Computed values

1. Rb3LaO3 in Imma: DFT (r2SCAN) c-axis electron effective mass 0.48 mₑ, electron effective mass me* along the b direction 0.54 mₑ, electron mass parallel to the a-axis 0.56 mₑ
2. Y2MnS4 in Fd-3m: hybrid DFT (HSE06) theoretical band gap 2.53 eV
3. Mg4Rh7P6 in Im-3m: DFT (r2SCAN) modulus of rigidity 82.4 GPa, Young's modulus 212 GPa, lateral contraction ratio ν 0.29, ρ 6.89 g/cc, B 167 GPa, universal anisotropy factor AU 0.00
4. YPt9In2 in P4/mmm: DFT (r2SCAN) maximum ρλ over the transport axes 16.4 ×10⁻¹⁶ Ω m²
5. La6Si2Te3S in C2/m: r²SCAN+rVV10 single-crystal elastic constant C44 64.2 GPa, single-crystal elastic constant C55 29.6 GPa, single-crystal elastic constant C66 24.5 GPa, single-crystal elastic constant C15 18.2 GPa, single-crystal elastic constant C25 -10.9 GPa, single-crystal elastic constant C35 -9.9 GPa
6. Na2ZnPtO4 in P2/m: DFT (r2SCAN) theoretical band gap 1.36 eV
7. BaEuAl4O8 in P-31m: DFT (r2SCAN) opposite-spin valence band edge below the VBM 4.95 eV, opposite-spin CBM relative to the overall CBM 0.15 eV
8. Rb2CuHgCl6 in I4/mmm: r²SCAN+U+rVV10 number of electrons in occupied 3p states per Cl atom 5.6, mean energy of the filled chlorine 3p states measured from the valence band edge -2.02 eV
9. CaSc5Bi6 in C2/m: r²SCAN+rVV10 cell volume per atom 27.7 Å3/atom
10. SrEu(CN2)Cl2 in Cm: DFT (r2SCAN) magnetic moment per atom 1.00 Bohr magnetons per atom
11. Ba2Au3Zn4Ge in P-4m2: DFT (r2SCAN) ΔHf -0.49 eV per atom
12. CaPtGa4 in Cmcm: DFT (r2SCAN) real dielectric function ε1(633 nm) -9.9, dielectric loss factor ε″ at 633 nm wavelength 22